Computed values

| Crystal | Symmetry | Method | Mean distance from the Sr site to its 7 nearest neighbours [Å] |
|---|---|---|---|
| Sr₂N₂S | C2/c, no. 15 | DFT-r2SCAN | 2.862 |